First-principles data

Q: What does DFT-r2SCAN give for an extra H₂O molecule, whole or dissociated into two OH groups, in amorphous Ga-Zn oxide (Ga:Zn = 5:1) (charge 0, as a whole molecule, with O bonded to Ga at 1.96 Å) (remark: a learned potential made the glass)?
A: The maximum harmonic wavenumber ν̃_max of the defect atoms, host held fixed is 3648 cm^-1 and the atoms-in-molecules (AIM) charge on that oxygen atom is -1.28 e.

Task: estimate the DFT-r2SCAN result for the Cl dopant at the O site of amorphous In-Zn-O with cation ratio In:Zn = 2:1 (charge +1, as a chloride ion, with Cl bonded to Zn at 2.40 Å, In at 2.61 Å) (remark: a learned potential made the glass).
Answer: maximum harmonic wavenumber ν̃_max of the defect atoms, host held fixed 252 cm^-1 and atoms-in-molecules (AIM) charge on that chlorine atom -0.69 e

Q: What does DFT-r2SCAN give for the F dopant at the O site of amorphous Ga-Zn-O with cation ratio Ga:Zn = 1:2 (charge +1, as a fluoride ion, with F bonded to Ga at 1.90 Å, Zn at 2.10 Å, Zn at 2.27 Å) (remark: a learned potential made the glass)?
A: The maximum harmonic wavenumber ν̃_max of the defect atoms, host held fixed is 411 cm^-1 and the atoms-in-molecules (AIM) charge on that fluorine atom is -0.79 e.